First-principles data

## Na5Al32Ge4 (P-4m2)
r2SCAN+rVV10 results
formation energy: -0.04 eV/atom

## VW (Pm-3m), (210) surface
PBEsol results
surface energy: 3.55 J/m2

## AlOSnTaTi5 (Pmn21, orthorhombic), (0 0 1) slab
r2SCAN results
surface energy: 1.83 J/m2

## Ag7CrO12 (F-43m, cubic), (3 3 1) slab, non-spin-polarized
r2SCAN results
surface energy: 0.66 J/m2

## Ge31TcTe32 (R3m, rhombohedral)
r2SCAN+rVV10 results
volume: 27.0 Å³/atom

## Ni2PtTi (P4/mmm, tetragonal), (2 1 2) slab, non-spin-polarized
r2SCAN results
surface energy: 2.43 J/m2

## pyrite-type RhTe2, compare: structure
RPBE against the same structure relaxed again results
energy in RPBE above the lower structure in its try's report: 36 meV per atom

## Br2Cl2Na2Pd (Cmce, orthorhombic)
r2SCAN+rVV10 results
shear modulus: 9 GPa
Young's modulus: 24 GPa

## Cu26Na3 (P4/mmm, tetragonal)
r2SCAN results
mean surface energy of the equilibrium shape: 0.52 J/m²
share of the equilibrium shape on its main form of face: 73 %
flatness of the equilibrium shape: 5.14
elongation of the equilibrium shape: 1
sphericity of the equilibrium shape: 0.61
formation energy of a 5 nm particle: 0.135 eV per atom

## Er4N4W (I4/m, tetragonal)
r2SCAN results
volume: 14.2 Å³/atom

## Ti9GeAs8 (P-6m2)
r2SCAN+rVV10 results
volume: 17.5 Å³/atom

## GeO6Sr2V (I4/mmm, tetragonal)
r2SCANh results
calculated least direct gap: 1.86 eV
density: 5.87 g/cm³
energy above competing phases: 47 meV/atom